First-principles data

polar orthorhombic (Pca21) Hf0.5Zr0.5O2 with La on 6.25% of the cation sites, Y on 6.25% of the cation sites and compensating vacancies on 3.12% of the O sites (stress-free, one quasi-random Hf14Zr14La2Y2O62 cell) was studied in r2SCAN+rVV10, where its Z*(La), mean equals 4.26 e, its Z*(Hf), mean equals 5.17 e, its Z*(Zr), mean equals 5.28 e, its Z*(Y), mean equals 3.94 e and its Z*(O), mean equals -2.62 e.